Calculated properties

* Si3Ge (P-4m2) with Sb on 3.12% of the Ge sites (3.8×10²⁰ cm⁻³), ordered alloy, periodic array of neutral dopants, at the undoped r2SCAN lattice, no spin-orbit coupling: r²SCAN (remark: not checked against measurements) energy of the conduction valley at 0.33 of the way from Γ to Z relative to the band edge (undoped host) 0.189 eV, change on doping in the energy of the conduction valley at 0.33 of the way from Γ to Z relative to the band edge 0.034 eV
* Sn-doped Si$_3$Ge (P-4m2, 2.08% of Ge sites substituted, 2.5×10²⁰ cm⁻³), ordered alloy phase, periodic dopants in the neutral charge state, undoped r2SCAN lattice vectors, spin-orbit effects omitted: TASK on r2SCAN geometries (remark: not checked against measurements) energy of the conduction valley at 0.33 of the way from Γ to Z relative to the band edge (undoped host) 0.254 eV, change on doping in the energy of the conduction valley at 0.33 of the way from Γ to Z relative to the band edge 0.002 eV
* Si3Ge (P-4m2) with P on 6.25% of the Ge sites (7.5×10²⁰ cm⁻³), ordered alloy, periodic array of neutral dopants, at the undoped r2SCAN lattice, no spin-orbit coupling: TASK on r2SCAN geometries (remark: not checked against measurements) energy of the conduction valley at 0.33 of the way from Γ to Z relative to the band edge (undoped host) 0.254 eV, change on doping in the energy of the conduction valley at 0.33 of the way from Γ to Z relative to the band edge 0.018 eV
* In-doped Si$_3$Ge (P-4m2, 2.08% of Si sites substituted, 7.5×10²⁰ cm⁻³), ordered alloy, periodic array of neutral dopants, site beside 2 Si and 2 Ge, at the undoped r2SCAN lattice, site symmetry mm2, no spin-orbit coupling: LAK on r2SCAN geometries (remark: not checked against measurements; another form is close in energy, and other methods may prefer it) energy of the conduction valley at 0.33 of the way from Γ to Z relative to the band edge (undoped host) 0.156 eV, change on doping in the energy of the conduction valley at 0.33 of the way from Γ to Z relative to the band edge 0.010 eV
* Si$_3$Ge (P-4m2) containing 1.5×10²¹ As atoms/cm³ in place of 12.5% of the Ge atoms, ordered alloy phase, periodic dopants in the neutral charge state, undoped r2SCAN lattice vectors, spin-orbit effects omitted: HSE06 on r2SCAN geometries (remark: not checked against measurements) energy of the conduction valley at 0.33 of the way from Γ to Z relative to the band edge (undoped host) 0.180 eV, change on doping in the energy of the conduction valley at 0.33 of the way from Γ to Z relative to the band edge 0.125 eV
* As-doped Si$_3$Ge (P-4m2, 0.694% of Si sites substituted, 2.5×10²⁰ cm⁻³), ordered alloy, periodic array of neutral dopants, site beside 2 Si and 2 Ge, at the undoped r2SCAN lattice, site symmetry mm2, no spin-orbit coupling: TASK on r2SCAN geometries (remark: not checked against measurements; another form is close in energy, and other methods may prefer it) energy of the conduction valley at 0.33 of the way from Γ to Z relative to the band edge (undoped host) 0.254 eV, change on doping in the energy of the conduction valley at 0.33 of the way from Γ to Z relative to the band edge -0.009 eV
* Ga-doped Si$_3$Ge (P-4m2, 6.25% of Ge sites substituted, 7.5×10²⁰ cm⁻³), ordered alloy phase, periodic dopants in the neutral charge state, undoped r2SCAN lattice vectors, spin-orbit effects omitted: LAK on r2SCAN geometries (remark: not checked against measurements) energy of the conduction valley at 0.33 of the way from Γ to Z relative to the band edge (undoped host) 0.156 eV, change on doping in the energy of the conduction valley at 0.33 of the way from Γ to Z relative to the band edge -0.013 eV
* Si$_3$Ge (P-4m2) containing 1.5×10²¹ cm⁻³ of substitutional P_Si (4.17% of the Si sublattice), ordered alloy, periodic array of neutral dopants, site beside 4 Si, at the undoped r2SCAN lattice, site symmetry -42m, no spin-orbit coupling: HSE06 on r2SCAN geometries (remark: not checked against measurements; another form is close in energy, and other methods may prefer it) energy of the conduction valley at 0.33 of the way from Γ to Z relative to the band edge (undoped host) 0.180 eV, change on doping in the energy of the conduction valley at 0.33 of the way from Γ to Z relative to the band edge -0.051 eV
* In-doped Si$_3$Ge (P-4m2, 1.56% of Ge sites substituted, 1.9×10²⁰ cm⁻³), ordered alloy phase, periodic dopants in the neutral charge state, undoped r2SCAN lattice vectors, spin-orbit effects omitted: TASK on r2SCAN geometries (remark: not checked against measurements) energy of the conduction valley at 0.33 of the way from Γ to Z relative to the band edge (undoped host) 0.254 eV, change on doping in the energy of the conduction valley at 0.33 of the way from Γ to Z relative to the band edge -0.002 eV
* Sn-doped Si$_3$Ge (P-4m2, 3.12% of Ge sites substituted, 3.8×10²⁰ cm⁻³), ordered alloy phase, periodic dopants in the neutral charge state, undoped r2SCAN lattice vectors, spin-orbit effects omitted: HSE06 on r2SCAN geometries (remark: not checked against measurements) energy of the conduction valley at 0.33 of the way from Γ to Z relative to the band edge (undoped host) 0.180 eV, change on doping in the energy of the conduction valley at 0.33 of the way from Γ to Z relative to the band edge 0.005 eV
* Si3Ge (P-4m2) with Sn on 6.25% of the Ge sites (7.5×10²⁰ cm⁻³), ordered alloy, periodic array of neutral dopants, at the undoped r2SCAN lattice, no spin-orbit coupling: TASK on r2SCAN geometries (remark: not checked against measurements) energy of the conduction valley at 0.33 of the way from Γ to Z relative to the band edge (undoped host) 0.254 eV, change on doping in the energy of the conduction valley at 0.33 of the way from Γ to Z relative to the band edge 0.010 eV